First-principles data

Formula	Space group	Case	Theory	Remark	Result
InAu2Pd (100)	I-4m2, tetragonal	4.1-Å-thick slab	DFT-PBEsol	-	density of states within about 0.2 eV of the Fermi level 0.490 states/eV per atom
Cr3C2	Cmcm	Co substituting for Cr (site 1 of 2), 1 in 18	DFT-PBEsol	-	substitution energy 0.71 eV
AgAu3Pt5Pd2	Cm, monoclinic	-	HLE17	-	density of states within about 0.4 eV of the Fermi level 0.972 states/eV per atom
AlGa3InSb5	Cm, monoclinic	-	DFT-PBEsol	without LO-TO splitting	highest zone-center phonon frequency 312 cm⁻¹
2H-niobium(IV) sulfide	-	gold dopant on a niobium site, 1 of 8 replaced	rev-vdW-DF2	-	substitution energy 4.35 eV
Sr2MnSi2O7	P-421m	neutral O vacancy (site 1 of 3), 48-atom cell, from the pure elements	r²SCAN+rVV10	doubtful: it includes the strain energy of another functional's geometry	formation energy 5.82 eV
InSc3N4 (001)	Pmmn, orthorhombic	12.7-Å-thick slab	DFT (LDA)	-	ionization potential 4.56 eV
Ni7Co	P-6m2, hexagonal	neutral nickel vacancy defect (site 3 of 3), supercell size: 24 atoms	PBEsol+DMFT	-	largest lasting moment of a d shell in the paramagnet 1.428 μB; largest instantaneous moment of a d shell 1.813 μB